Simulation summary

## aminated monoclinic HfO2(001), with 3.8 bridging NH2 and 3.8 bridging OH per nm², then modified (NH2 replaced by Cl: 3.8 per nm²), recoil ejection of HfCl from the surface, collective outward surface-normal recoil of 14.53 eV on HfCl with its co-shared ligands, 5 Hf-O and 1 Cl-Hf substrate bonds, Hf 2.26 Å below the highest atom, 1.06 nm² cell, 0 K, one trajectory
r2SCAN molecular dynamics results
remark: may be off, as the trajectory didn't conserve energy well
θ of ejected HfClO(OH) (from the normal, on clearing the surface): 20 deg
in-plane centre-of-mass kinetic energy of the HfClO(OH) group as it comes free: 0.16 eV
rovibrational kinetic energy of HfClO(OH) as it clears the surface: 1.22 eV
slab kinetic energy as HfClO(OH) clears the surface: 2.85 eV
displacement of the most displaced slab atom as the departing HfClO(OH) clears the surface: 2.23 Å